Calculated properties

Mg3B6C8 [P21/c]
functional: r²SCAN
formation enthalpy: -0.17 eV per atom

Bi2MoO6 [Cmce]
functional: r²SCAN
formation enthalpy: -1.69 eV per atom

AlFeSc [Imma]
functional: r²SCAN
formation enthalpy: -0.37 eV per atom

Cu3In [P63/mmc], no spin
functional: r²SCAN
formation enthalpy: -0.01 eV per atom

TaMg2N3 [Fddd]
functional: r²SCANh
formation enthalpy: -1.34 eV per atom

WSc2 [Fd-3m]
functional: r²SCAN
formation enthalpy: 0.40 eV per atom

ScSrO2 [P4/mmm]
functional: r²SCAN
formation enthalpy: -3.05 eV per atom

CdCo2Zr2 [P4/mbm]
functional: r²SCAN
formation enthalpy: -0.21 eV per atom

MnZrSi [Pnma]
functional: GGA-PBEsol
formation enthalpy: -0.72 eV per atom

MoPtS4 [P312]
functional: r²SCAN+rVV10
formation enthalpy: -0.70 eV per atom

Pd6MnZr [P4/mmm]
functional: r²SCAN
formation enthalpy: -0.62 eV per atom

SnV2O5 [C2/c]
functional: r²SCAN+U
formation enthalpy: -2.29 eV per atom

RuNb3O10 [I4/mmm]
functional: r²SCAN
formation enthalpy: -2.37 eV per atom

Ga3Te2 [P63/mmc]
functional: r²SCAN+rVV10
formation enthalpy: -0.11 eV per atom

Cu2MnSn3O8 [R-3m]
functional: r²SCAN+U
formation enthalpy: -1.56 eV per atom

Ca4SiO2 [P2/m]
functional: r²SCAN
formation enthalpy: -2.04 eV per atom

Nb3TaTiTe2Se6 [P63/mmc]
functional: GGA-PBEsol
formation enthalpy: -0.90 eV per atom

Hf2CuO5 [P21]
functional: r²SCAN
formation enthalpy: -2.95 eV per atom

PtCo3 [Pmmn]
functional: r²SCAN
formation enthalpy: -0.10 eV per atom

Ni4CuSe5 [Pnma]
functional: r²SCAN+rVV10
formation enthalpy: -0.32 eV per atom

ZnGeO2 [Pna21]
functional: r²SCAN
formation enthalpy: -1.48 eV per atom

Sc3Si4Bi3 [P2/m]
functional: r²SCAN+rVV10
formation enthalpy: -0.47 eV per atom

BaK2Te2 [P-3m1]
functional: r²SCAN+rVV10
formation enthalpy: -1.52 eV per atom

Zn2ScGe3 [R-3m]
functional: r²SCAN
formation enthalpy: -0.19 eV per atom